Calculated properties

formula, symmetry, case, functional, result
Fe₂PtGa₃, "P4/mmm, tetragonal", -, SevenNet-0 (machine-learned potential), lowest Γ-point phonon frequency excluding acoustic modes (imaginary reported as negative) 60.76 1/cm
Mn4Co5, I4/mmm, -, DFT-PBEsol, lowest Γ-point phonon frequency excluding acoustic modes (imaginary reported as negative) 114.3 1/cm
In₆AlAs₂Bi₅, "Cm, monoclinic", -, SevenNet-0 (machine-learned potential), lowest Γ-point phonon frequency excluding acoustic modes (imaginary reported as negative) 26.25 1/cm
Ni2InBi, P4mm, -, DFT-PBEsol, lowest Γ-point phonon frequency excluding acoustic modes (imaginary reported as negative) 58.14 1/cm
TaNbAs₂, "Imm2, orthorhombic", +1.2% biaxial strain in the (001) plane, vdW-DF2, lowest Γ-point phonon frequency excluding acoustic modes (imaginary reported as negative) 113.3 1/cm
ZnLa₂PbO₆, "R3̄, rhombohedral", -, MACE-MPA-0 (machine-learned potential), lowest Γ-point phonon frequency excluding acoustic modes (imaginary reported as negative) 50.09 1/cm
RbBiSTe, "R3m, rhombohedral", -, DFT (r2SCAN), lowest Γ-point phonon frequency excluding acoustic modes (imaginary reported as negative) 47.58 1/cm
GaAlPAs, "Pmm2, orthorhombic", -, DFT-PBEsol, "lowest Γ-point phonon frequency excluding acoustic modes (imaginary reported as negative) 93.14 1/cm; orientationally averaged electronic relative permittivity εr,∞ 10.44; directionally averaged long-wavelength refractive index 3.231"
Al₂GaSe₃, "C2/m, monoclinic", -, PET-OMAD-S+D3(BJ) (machine-learned potential), lowest Γ-point phonon frequency excluding acoustic modes (imaginary reported as negative) 52.93 1/cm
MgRu₂CoC, "P4/mmm, tetragonal", -, DFT-PBEsol, lowest Γ-point phonon frequency excluding acoustic modes (imaginary reported as negative) 102.0 1/cm
Sc₅SeO₄, "R3̄m, rhombohedral", -, DFT-PBEsol, lowest Γ-point phonon frequency excluding acoustic modes (imaginary reported as negative) 107.8 1/cm
Ag₁₂In₃Sn, "P4/mmm, tetragonal", -, DFT-PBEsol, lowest Γ-point phonon frequency excluding acoustic modes (imaginary reported as negative) 37.38 1/cm